First-principles data

r²SCAN+rVV10 predicts that the band of the Hf-N stretch of N bonded to two C and Hf (mixed with the rock of NH2 bonded to Hf and Si; the lower in wavenumber of 2 such; one mode per cell) at the reacting site after the step N-H* + Hf(NEtMe)4 → N-Hf(NEtMe)3* + HNEtMe on (101) facet of SiO2 (α-cristobalite) terminated by NH2 at an areal density of 4.9 nm⁻² (1.6 nm² cell) (remark: not checked against measurements; one of several forms of this termination; the product may have lower forms; less sure, as it couples to atoms that were held) has an absolute IR intensity A per cell (E-field perpendicular to the surface) of 0.7 km/mol.

HSE06 on r²SCAN geometries predicts that an O atom (bonded to 1 In and 2 Zn; to 1 In and 3 Zn without the defect; 1.52 Å from the defect) at interstitial H (charge +1; as a hydroxyl; nearest metals Zn at 2.4 Å, Zn at 2.4 Å, Zn at 2.5 Å, In at 2.7 Å and Zn at 2.8 Å) in amorphous 1:1:2 indium-gallium-zinc oxide (remark: such values missed their lab check; a learned potential made the glass; includes a lasting rearrangement of the glass) has a ¹⁷O C_Q of 2.94 MHz.

LAK on r²SCAN geometries predicts that an O atom (bonded to 3 Ga; 2.55 Å from the defect) at an O vacancy (charge +2; the missing O was bonded to 4 Ga; nearest metals Ga at 2.1 Å, Ga at 2.1 Å, Ga at 2.3 Å, Ga at 2.4 Å and Ga at 3.1 Å) in amorphous Ga2O3 (remark: such values missed their lab check; a learned potential made the glass) has a ¹⁷O C_Q of 5.12 MHz.

RPBE on rescaled r²SCAN geometries gives an isolated [110] nanowire with a diameter of 2.3 nm, made of gold (Au) (Fm-3m) (69 atoms per repeat, 300 K, current along the wire) (remark: not checked against measurements) a ballistic conductance of 48.7 G₀, an area-specific ballistic conductance G_bal/A of 0.877 ×10¹⁵ S/m², a ballistic conductance per unit area relative to bulk of 1.01 and a (σ/τ)/(σ/τ)_bulk at equal constant τ of 0.873.

DD-PBE0 on HSE06 geometries gives Mn on Si's site in 3C-SiC (F-43m) (3C polytype, charge -1, spin 2, about Cs symmetry, nucleus: Si with 4 C at 1.86 to 1.90 Å, 3.07 Å from the atom with the most spin, mean of 4 alike, the lower in isotropic coupling's size of 2 such) (remark: the isotropic part lacks core polarization) an A_iso(²⁹Si) of -7.57 MHz and an anisotropic HF interaction constant b for ²⁹Si (defined by A∥ = a + 2b) of -0.56 MHz.

r²SCAN on HSE06 geometries gives Al on Zr's site next to Ge on Zr's site in monoclinic ZrO2 (P21/c) (charge 0, spin 1/2, about C1 symmetry, nucleus: O with 1 Ge at 1.80 Å and 2 Zr at 2.26 to 2.32 Å, 2.45 Å from the atom with the most spin) (remark: a lower, rearranged state exists; in a test radical the isotropic part was over 25% off the all-electron value) a Fermi contact hyperfine coupling a_iso of ¹⁷O of -33.8 MHz and an anisotropic ¹⁷O hyperfine coupling constant b (A∥ = a + 2b) of -23.5 MHz.

HISS + transition-state theory with r²SCAN prefactors gives oxygen vacancy in amorphous In–Ga–O (In:Ga = 3:1) (180-atom sample no. 6) (remark: a learned potential made the glass; not checked against measurements; corrected for the glass's own relaxation) a log D_0 (base 10, D_0 in cm²/s) from the Arrhenius relation D = D_0 exp(-E_a/kT), q = +2, 100 to 400 °C of -1.5.

RPBE on rescaled r²SCAN geometries gives cleavage along a (100) plane doped with Cr at Cu sites in copper (Cu) (Fm-3m) (3.92 Cr per nm² or 1 per 4 primitive cells of the plane, neutral cell, cut between atomic planes 1.79 Å apart) (remark: not checked against measurements) an energy per unit cross-sectional area to cleave into two relaxed surfaces of 2.55 J m-2.

GGA-PBEsol predicts that Co5 on θ-TaN(0001) terminated by a full NH layer in place of the next N (unreacted with the surface) (remark: the same calculation in r2SCAN+rVV10 missed its lab check; rests on an intact structure that is metastable against reacting with the surface; an idealized termination) has a heaped or upright form energy, taken relative to the flat-lying form of -0.73 eV.

harmonic transition-state theory on rev-vdW-DF2 gives the reaction Cu(hfac)(vtms)* → Cu(CF3C(O)CC(CF3)O)(vtms)* + H* on Al-terminated θ-CuAl2(001) precovered with 13.7 H per nm² (1.83 nm² cell, hfac: hexafluoroacetylacetonate, vtms: vinyltrimethylsilane, SiC5H12) (remark: this method missed its lab check on clean surfaces' barriers; the barrier may be far too high, as the path may not begin at the reactant's lowest pose; the surface itself rearranges; the layer rearranges into a higher form than its reference, and a lower one may exist; may include a further rebuilding of the surface; may be too fast, as any rise to the separated fragments isn't counted) a log10 of the reactive sticking coefficient at 300 °C, neglecting site blocking by the layer of -9.3.

r²SCAN with half a core hole predicts that an O atom (neighbours Ga at 1.86 Å (which has 4 O), Ga at 1.86 Å (4 O), Ga at 1.90 Å (4 O)) in amorphous Ga-Zn oxide (Ga:Zn = 5:1) (defect-free, quenched sample 7, 1 eV broadening, energy scale calibrated to ZnO's measured peak) (remark: such values missed their lab check; a learned potential made the glass) has an oxygen K-edge photoabsorption onset (defined by σ reaching 0.25 Mb) of 533.46 eV, a spectral centroid E_c of the oxygen K-edge absorption in the range 528 to 548 eV of 539.39 eV and a position of the only O K-edge absorption peak of 537.8 eV.

RPBE predicts that grain-boundary diffusion of Mg in the Σ9 (114)[1-10] symmetric tilt boundary of bcc Mo (remark: the same calculation in r2SCAN missed its lab check) has a relative energy of substitutional Mg, referenced to the most stable Mg state there of 0.00 eV, an energy of substitutional Mg paired with an Mo-site vacancy, relative to the lowest-energy Mg state there of 1.29 eV and a Mg interstitial(cy) energy relative to the Mg ground-state configuration there of 1.34 eV.

GGA-PBEsol gives polar orthorhombic (Pca21) Hf0.25Zr0.75O2 with Ba on 3.12% of the cation sites and compensating vacancies on 1.56% of the O sites (stress-free, one quasi-random Zr24Hf7BaO63 cell, uniform polarization reversal with the polar and spacer layers swapping roles) (remark: not checked against measurements) a ferroelectric switching barrier of 56.1 meV per formula unit, an energy of the polarization-reversed state with respect to the starting state, for a fixed dopant arrangement of 25.5 meV per formula unit and a P_s = ΔP/2 along the c axis of 49.2 μC cm⁻².

r²SCAN ΔSCF on HSE06 geometries gives an O atom (bonded to 3 Zr at 2.08 to 2.19 Å; 2.8 Å from the defect's centre; 4.0 Å into the amorphous ZrO2 from the interface) at an O vacancy (charge +2; 5.5 Å into the amorphous ZrO2 from the interface) in a stack of amorphous ZrO2/amorphous Al2O3 heterostructure (remark: atoms' shifts narrowly missed their lab check; one small model of the interface; includes a wider rearrangement of the stack) an O 1s binding energy shift relative to the average inside the defect-free amorphous ZrO2 of 0.10 eV.

r²SCAN with half a core hole gives an O atom (neighbours Zn at 2.05 Å (which has 4 O), In at 2.13 Å (5 O), In at 2.14 Å (5 O), In at 2.24 Å (5 O)) in amorphous InGaZnO4 quenched at 270 K/ps (defect-free, quenched sample 8, 1 eV broadening, energy scale calibrated to ZnO's measured peak) (remark: such values missed their lab check; a learned potential made the glass) an oxygen K-edge photoabsorption onset (defined by σ reaching 0.25 Mb) of 531.72 eV, a spectral centroid E_c of the oxygen K-edge absorption in the range 528 to 548 eV of 538.16 eV, an oxygen K-edge absorption peak energy (1st of 3 peaks) of 533.5 eV, an O K-edge NEXAFS peak energy (2nd peak out of 3) of 537.9 eV and an O K-edge absorption peak energy (3rd of 3 peaks) of 542.8 eV.

r2SCAN meta-GGA predicts that polar orthorhombic (Pca21) HfO2 with Ca on 6.25% of the cation sites and compensating vacancies on 3.12% of the O sites ((111) film at 0% biaxial strain, one quasi-random Hf30Ca2O62 cell, uniform polarization reversal with the polar and spacer layers swapping roles) (remark: the same calculation in r2SCAN+rVV10 missed its lab check; real films switch at far lower fields) has an intrinsic coercive field for forward switching, from the steepest slope of the energy path of 11.5 MV/cm and a backward intrinsic coercive field (maximum-slope estimate from the switching path) of 6.0 MV/cm.